DFT results

formula & case & theory & remark & Hf 4f7/2 binding energy (referenced to the vacuum level of the adsorbate-free surface, calibrated to one measured line) [eV] \\
\hline
amorphous HfO2 with 6.7 OH per nm² & surface Hf atom (bonded to 6 O, and to O of the adsorbate; 3.1 Å below the adsorbate-free surface's top heavy atom) beside the adsorbed product of the step O-H* + AlMe2(OiPr) → O-AlMe(OiPr)* + CH4, coverage 0.84 per nm² & HSE06 ΔSCF on r2SCAN+rVV10 geometries & its lab check passed, but had no case like this; one small patch, and a learned potential made the glass; its calibration, in a metal, may not carry over; the product may have lower forms; less sure for a transition metal in a compound & 21.10 \\